{"compound": "YGa2(10-11) (P6/mmm) on top of ScAl3N4(010) (Cm) [wurtzite (11-20)]", "method": "r²SCAN+rVV10", "shortest interatomic distance across the interface [Å]": 2.04, "interfacial dipole energy [eV]": 1.09}
{"compound": "I4/mmm Bi2O2Se(101) on P63mc ZnS(10-10) [4H polytype]", "method": "r²SCAN+rVV10", "W_sep [J m⁻²]": 0.64, "shortest interatomic distance across the interface [Å]": 2.02, "interfacial dipole energy [eV]": -1.83}
{"compound": "GaN covered by a-Zr0.9Ti0.1O2", "method": "r2SCAN", "remark": "a learned potential made the glass", "density of the dielectric [g/cm³]": 5.157, "optical permittivity of the dielectric": 4.598}
{"compound": "film of Re(0001) on B-terminated Mo2B(001) (CuAl2 structure)", "method": "r²SCAN+rVV10", "W_sep [J m⁻²]": 5.30, "work of adhesion (capped at twice the metal surface energy) [J m⁻²]": 5.30, "θ_c [°]": 49, "interface spacing [Å]": 1.52}
{"compound": "crystalline MoTaC2 gate electrode on a-Al2O3", "method": "r2SCAN", "remark": "a learned potential made the glass", "vacuum WF of the gate electrode with the dielectric removed [eV]": 3.934, "unrelaxed work of separation [J m⁻²]": 1.114}
{"compound": "GdB2/β-Ga2O3(001)", "method": "r²SCAN with HSE06 band edges", "remark": "this method failed its lab check; 4f levels left out", "electron Schottky barrier [eV]": -0.04, "hole Schottky barrier [eV]": 4.23}
{"compound": "Fm-3m TaC(100) on R3m InGaZnO4(11-20)", "method": "r²SCAN+rVV10", "shortest interatomic distance across the interface [Å]": 2.05, "interfacial dipole energy [eV]": -0.49}
{"compound": "P6422 TaSi2(10-10) on Pnma Sb2S3(100)", "method": "r²SCAN+rVV10 with HSE06 band edges", "remark": "this method failed a lab check: a barrier's change between two metals on one substrate", "electron Schottky barrier [eV]": 0.89, "hole Schottky barrier [eV]": 0.90}